Simulation summary

We ran PW6B95-D3(BJ)//ωB97X-D3(BJ) on the pre-reaction complex of the gas-phase protonolysis WOF₄ + CH₃C(O)OH → WO(CH₃C(O)O)F₃ + HF (singlet state) (remark: not checked against measurements) and found that its H(298 K) − ΣH(free reactants, 298 K) is -91.5 kJ mol⁻¹.

We ran PW6B95-D3(BJ)//ωB97X-D3(BJ) on the reactant complex of the gas-phase reaction Mo(MeCp)(CO)(NO) + Si(OH)(CH3)(OSiH3)2 → MoH(OSi(CH3)(OSiH3)2)(MeCp)(CO)(NO) (singlet; second reactant: a molecular model of a silanol beside a methyl; surface modeled: a low-k organosilicate) (remark: not checked against measurements) and found that its H(298 K) − ΣH(free reactants, 298 K) is -168.7 kJ mol⁻¹.